## Nb2Mn3Ir5 [P4/m]
PBE results
magnetic moment: 0.0 μB/atom

## Te6ICl2 [C2/m]
DD-r2SCANH with spin-orbit coupling results
calculated band gap: 1.4 eV

## Mn9Cu2Al5 [I4/mmm]
r2SCAN results
volume: 14 Å³/atom

## Sr2OI2 [Ibam]
HSE06 results
calculated band gap: 4.3 eV

## Ba3La2Al2O7(O2)2 [I4mm]
HSE06 results
calculated least direct gap: 1.40 eV

## Rb3AgO [Pm-3m]
HSE06 results
calculated band gap: 1.0 eV

## Na2MgSnSe4 [P2/m]
HISS results
calculated band gap by HISS: 1.00 eV
calculated excess of the least direct gap over the band gap by HISS: 0.24 eV

## TlICl4 [C2/c]
r2SCAN results
density: 3.25 g/cm³
energy above competing phases: 26 meV/atom
cohesive energy: 2.05 eV/atom

## SiB3 (silicon triboride) [P2/m]
r2SCAN results
magnetic moment: 0.0 μB/atom

## FeThI5Br [P1]
r2SCAN+U results
density: 4.90 g/cm³
energy above competing phases: 18 meV/atom

## Cu2FeI4 [I-42m]
r2SCAN+rVV10 results
calculated band gap: 0.5 eV

## K2Mn2TeO6 [C2/m]
r2SCAN+U results
formation energy: -1.8 eV/atom